{"compound": "Ag3CuCo2Sn2", "space_group": "Amm2", "system": "-1.5% uniaxial strain along [100]", "method": "DFT (PBEsol)", "DOS near EF (about ±0.2 eV) [states/eV per atom]": 0.799, "spin polarization near the Fermi level [%]": -49.18, "maximum spin magnetic moment on a single atom [μB]": 1.178, "energy relative to the unstrained structure [meV per atom]": 1.689, "uniaxial stress (+ tensile, − compressive) [GPa]": -1.975}
{"compound": "cubic CsPbF3", "space_group": "Pm-3m", "system": "+1.5% biaxial strain in the (001) plane", "method": "PBE+D3", "remark": "doubtful", "lowest zone-center optical phonon frequency (negative if imaginary) [cm⁻¹]": 20.56}
{"compound": "Mo2Pd2NiSi4", "space_group": "P3m1", "method": "DFT (PBE)", "average volume per atom [Å^3/atom]": 16}
{"compound": "SnGeN₂", "space_group": "Ima2", "system": "+1% biaxial strain in the (001) plane", "method": "r2SCAN meta-GGA", "hole eff. mass (directional harmonic avg.) [m₀]": 0.535}
{"compound": "bcc aluminum", "method": "DFT (PBE)", "D_calc [g/cm³]": 2.641, "mean nearest-neighbour (NN) spacing [angstrom]": 2.804, "unit-cell parameter a [angstrom]": 3.237, "minimum Al–neighbor distance d_min [angstrom]": 2.804, "measured": "Al (Fm-3m): density = 2.7 g/cm³ (cast)"}
{"compound": "Pb₂Zr₂N₃F₃", "space_group": "Pmmm", "method": "DFT (PBEsol)", "average volume per atom [Å^3/atom]": 15}
{"compound": "Ce₂SnO₆", "space_group": "P3̄m1", "method": "DFT (PBEsol)", "average volume per atom [Å^3/atom]": 12}
{"compound": "Re₂ZnAl", "space_group": "P4/mmm", "method": "DFT (PBEsol)", "average volume per atom [Å^3/atom]": 14}
{"compound": "LiGaTe2", "space_group": "R3m", "system": "on the lattice of LiInTe2", "method": "PET-OMat-S (machine-learned potential)", "c44 [GPa]": 8.03, "polycrystalline Poisson's ratio ν (Hill average)": 0.211, "longitudinal sound speed in the polycrystalline material [km/s]": 2.441, "polycrystalline shear wave velocity [km/s]": 1.478, "Debye temperature ΘD from the average sound velocity [K]": 150.1}
{"compound": "In₃GaP₂As₂", "space_group": "Cm", "system": "+0.8% biaxial strain in the (010) plane", "method": "WC", "energy relative to the unstrained structure [meV per atom]": 1.240, "average in-plane normal stress (+ tensile, − compressive) [GPa]": 0.938}
{"compound": "YGa₂N₃", "space_group": "Cm", "system": "at 5 GPa", "method": "DFT (PBEsol)", "unit-cell parameter a [angstrom]": 12.06, "unit-cell parameter b [angstrom]": 3.353, "c-axis length [angstrom]": 7.934, "D_calc [g/cm³]": 5.791, "mean nearest-neighbour (NN) spacing [angstrom]": 1.968, "shortest Ga–neighbor distance in the first coordination shell [angstrom]": 1.885}
{"compound": "Ba₂ZrSnO₆", "space_group": "P4/mmm", "method": "r2SCAN meta-GGA", "electron effective mass m* [m₀]": 0.33}